Calculations on the (100) surface of CaCoNiP2 in I-4m2 (5.7 Å film) with PBEsol yield a surface formation energy of 1.5 J/m².

With EAM (force field), we obtain for a (001) slab of B19 MoPt (9.8 Å thick) a surface formation energy of 2.1 J/m².

Calculations on the (110) surface of TaW3 in Fm-3m (6.7 Å film) with PBEsol yield a surface formation energy of 3.5 J/m².

Calculations on a (110) slab of zircon-type HfSiO4 (11.6 Å thick) with revPBE (remark: doubtful: it includes the strain energy of another functional's geometry) yield a surface formation energy of 1.1 J/m².

With PBE, we obtain for a (001) slab of WAl12 in Im-3 (7.6 Å thick) a surface formation energy of 1.1 J/m².

Calculations on a (11-20) slab of In3As2Sb in P3m1 (6.6 Å thick) with SevenNet-l3i5+D3(BJ) (machine-learned potential) yield a surface formation energy of 0.6 J/m².

Calculations on a (100) slab of GeSiO4 in P-421m (6.5 Å thick) with PBE yield a surface formation energy of 0.9 J/m².

Calculations on a (10-11) slab of ilmenite CdTiO3 (4.3 Å thick) with revPBE (remark: doubtful: it includes the strain energy of another functional's geometry) yield a surface formation energy of 0.8 J/m².

With PET-OMat-S (machine-learned potential), we obtain for a (0001) slab of Fe3Sn in P63/mmc (4.3 Å thick) a surface formation energy of 1.4 J/m².

With WC, we obtain for the (001) surface of Ni in Fm-3m (10.4 Å film) (remark: doubtful: it includes the strain energy of another functional's geometry) a surface formation energy of 2.6 J/m². Experimentally, Ni (Fm-3m) has a mean surface energy of 1.9 J/m².

Calculations on a (10-10) slab of NiAs-type CrSb (13.7 Å thick) with SevenNet-l3i5 (machine-learned potential) yield a surface formation energy of 1.0 J/m².

With PET-OMat-S (machine-learned potential), we obtain for a (0001) slab of ilmenite-type MnNiO3 (18.2 Å thick) (remark: not the ground state) a surface formation energy of 0.9 J/m².

With LDA, we obtain for the (11-20) surface of GeSiCSn in P3m1 (7.4 Å film) (remark: doubtful: it includes the strain energy of another functional's geometry) a surface formation energy of 1.0 J/m².

With PET-MAD-S 1.6 (machine-learned potential), we obtain for the (010) surface of GaAl3S6 in Cm (3.6 Å film) a surface formation energy of 0.5 J/m².

Calculations on a (110) slab of TiTaC2 in P4/mmm (13.3 Å thick) with r2SCAN yield a surface formation energy of 1.7 J/m².

With SevenNet-l3i5 (machine-learned potential), we obtain for the (100) surface of PtNiSi2 in Pmn21 (7.0 Å film) a surface formation energy of 1.5 J/m².

With PET-OMat-S (machine-learned potential), we obtain for a (11-20) slab of In2BAs3 in P3m1 (8.1 Å thick) a surface formation energy of 0.1 J/m².

Calculations on a (11-20) slab of Zn5SeTe4 in R3m (6.4 Å thick) with SevenNet-0 (machine-learned potential) yield a surface formation energy of 0.2 J/m².

Calculations on the (11-20) surface of In2GaAlN4 in R3m (6.7 Å film) with PBE (remark: doubtful: it includes the strain energy of another functional's geometry) yield a surface formation energy of 1.3 J/m².

With PBE, we obtain for a (11-20) slab of ilmenite-type MgSnO3 (8.0 Å thick) a surface formation energy of 1.4 J/m².

Calculations on a (110) slab of gamma-CuBr (11.8 Å thick) with PBEsol (remark: doubtful: the cells may differ in a second way, such as a distortion that only some of them made, so their differences needn't come from the stated change) yield a surface formation energy of 0.0 J/m².

With vdW-DF-cx, we obtain for a (010) slab of In3GaSb4 in Cm (6.9 Å thick) (remark: doubtful: it includes the strain energy of another functional's geometry) a surface formation energy of 0.5 J/m².

Calculations on a (100) slab of GeSi2C2Sn in I-4m2 (5.2 Å thick) with PBEsol (remark: doubtful: the cells may differ in a second way, such as a distortion that only some of them made, so their differences needn't come from the stated change) yield a surface formation energy of 1.5 J/m².

With PBEsol, we obtain for a (001) slab of CoB in Pnma (3.9 Å thick) a surface formation energy of 3.5 J/m².

Calculations on a (11-20) slab of PdAgCuIn in P3m1 (6.1 Å thick) with PBE yield a surface formation energy of 0.7 J/m².

With PBE, we obtain for the (010) surface of TiMoP2 in Imm2 (8.3 Å film) a surface formation energy of 2.4 J/m².

Calculations on a (001) slab of orthorhombic Ti3Sn (9.5 Å thick) with PET-OMAD-S (machine-learned potential) yield a surface formation energy of 1.6 J/m².

Calculations on the (0001) surface of 4H-Ag in P63/mmc (16.3 Å film) with PBE yield a surface formation energy of 0.7 J/m². Experiment gives Ag (Fm-3m) a mean surface energy of 1.14 J/m² (crystal-vapor).

Calculations on a (11-20) slab of InGaNAs in R3m (3.8 Å thick) with LDA yield a surface formation energy of 0.7 J/m².

Calculations on a (001) slab of pyrite-type NiS2 in Pa-3 (5.5 Å thick) with r2SCAN (remark: doubtful: it includes the strain energy of another functional's geometry) yield a surface formation energy of 0.2 J/m².

Calculations on a (001) slab of m-HfO2 (7.9 Å thick) with r2SCAN+D3(BJ) yield a surface formation energy of 1.8 J/m².

With r2SCAN, we obtain for a (11-20) slab of BaAgBi in P63/mmc (4.9 Å thick) a surface formation energy of 0.6 J/m².